r²SCAN gives the (0001) face of Au1 Ge1 Tb1 [#186] (outermost layer a half-occupied layer of Tb, subsurface Au and, on the other side, outermost layer a half-occupied layer of Tb, subsurface Ge) a mean surface energy of 1.43 J/m² and a mean tensile surface stress averaged over directions of 1.1 N/m.

r²SCAN predicts that Sb at infinite dilution in N3 O1 Ti4 [#221] (remark: it replaces Ti) has a heat of solution at saturation of 7.35 eV and a change of volume of 8.7 Å³ per solute atom.

r2SCAN+rVV10 with HSE06 band edges gives Sb on Ge's site in K2GeSe3 [P-1] (in the growth that favours it most) a formation energy with Fermi level in mid gap of 0.81 eV.

HSE06 predicts that interstitial copper (Cu_i) diffusion in zinc-blende cadmium telluride (singly positive) (remark: this method missed its lab check) has a migration barrier (in all three dimensions) of 0.44 eV.

r2SCAN with HSE06 band edges gives the point defect Se_i in S4 Se1 Zn5 [#119] a transition level above valence band (+2/+1) of 0.47 eV, a transition level below conduction band (+2/+1) of 2.57 eV, a transition level above valence band (+1/0) of 0.78 eV and a transition level below conduction band (+1/0) of 2.26 eV.

r²SCAN gives the (100) surface of Mn11Pd21 [P4/mmm] (ending in MnPd7 over Mn4Pd4 and, on the other side, ending in Mn4Pd4 over Mn2Pd6) a mean surface energy of 1.65 J/m² and a mean tensile surface stress averaged over directions of 1.7 N/m.

r²SCAN gives the (20-1) face of tantalum diantimonide [#12] (outermost layer Sb, subsurface Sb and Ta) a tensile surface stress averaged over directions of 1.6 N/m.

r2SCAN+rVV10 with HSE06 band edges predicts that the point defect N_Se in Ag1 Cd1 Cu1 Se4 Sn1 [#82] (growth conditions giving the lowest defect formation energy) has a formation energy with Fermi level at valence band top (charge 0) of 3.75 eV and a formation energy with Fermi level at valence band top (charge -1) of 3.78 eV.